C26H17F2NO4 [P-1], pressure: 6 GPa
functional: HSE06+D3(BJ)
remark: doubtful: the cell isn't fully relaxed; without LO-TO splitting
top zone-centre optical mode: 3353 cm^-1

Mo5W4Al [P4/mmm]
functional: MACE-MPA-0 (machine-learned potential)
remark: without LO-TO splitting
top zone-centre optical mode: 273 cm^-1

UCoSn5 [P4/mmm]
functional: PET-OMat-S (machine-learned potential)
remark: without LO-TO splitting
top zone-centre optical mode: 169 cm^-1

SnSr2Br8 [C2/m]
functional: PET-MAD-S 1.6+D3(BJ) (machine-learned potential)
remark: without LO-TO splitting
top zone-centre optical mode: 251 cm^-1

GaAl4Pt [P4/mmm]
functional: HSE06
remark: without LO-TO splitting
top zone-centre optical mode: 336 cm^-1

In2Os [Fddd]
functional: PET-OMAD-S (machine-learned potential)
remark: without LO-TO splitting
top zone-centre optical mode: 225 cm^-1

NaSnH [P21/m]
functional: r2SCAN
remark: without LO-TO splitting
top zone-centre optical mode: 1458 cm^-1

Hg2SnSTe2 [P-3m1]
functional: PET-OMat-S (machine-learned potential)
remark: without LO-TO splitting
top zone-centre optical mode: 128 cm^-1

PbSnZr6 [Pm-3]
functional: MACE-MPA-0 (machine-learned potential)
remark: without LO-TO splitting
top zone-centre optical mode: 209 cm^-1

Mn2V6Ti [C2/m]
functional: PBEsol
remark: without LO-TO splitting
top zone-centre optical mode: 328 cm^-1

Au8Li3 [C2/m]
functional: SevenNet-0 (machine-learned potential)
remark: without LO-TO splitting
top zone-centre optical mode: 315 cm^-1

GaCo6Fe5 [Cmmm]
functional: PBEsol
remark: without LO-TO splitting
top zone-centre optical mode: 301 cm^-1